Calculated properties

| Compound | Space group | System | Method | Remark | Result |
|---|---|---|---|---|---|
| gaseous CF2NO | - | - | ωB97M-V//ωB97X-D3(BJ) | not checked against measurements; a ground state's spin is unsure; DFT may falsely share the charge between the ion's pieces | adiabatic ionization energy (the cation is much stretched) 9.54 eV |
| Ni | Fm-3m | - | optB88-vdW | - | percentage deviation of the relaxed volume from the rev-vdW-DF2 result 1.5 % |
| gas-phase dissociative ionization e⁻ + Si(SiMe3)F2 → Si(SiMe3)F + F⁺ + 2 e⁻ | - | - | PBE0-D3(BJ)//ωB97X-D3(BJ) | not checked against measurements | reaction threshold energy from thermochemistry at 0 K 23.04 eV |
| Ru(0001)-(1×1)-H with H in all fcc hollows | - | C atom (in C11H24N3Zr, which has no bond to the surface; bonded to H, 2 C and Zr; one of 5 alike) of reacted ZrCp(NMe2)3 (turned into C11H24N3Zr (with H from the slab, with no bond to the surface)), coverage 0.99 × 10¹⁴ cm⁻² | r2SCAN ΔSCF on r2SCAN+rVV10 geometries | not checked against measurements; other products may be lower; the hole is probably overscreened in this small cell; a charge-transfer final state, so the main line may lie higher | core-level C 1s binding-energy shift (relative to C bonded to H, 2 C and Zr in gaseous ZrCp(NMe2)3, after adding the adsorbate-free surface's work function) 0.83 eV; final-state (screening) part of the C 1s shift (relative to C bonded to H, 2 C and Zr in gaseous ZrCp(NMe2)3, after adding the adsorbate-free surface's work function) -1.48 eV |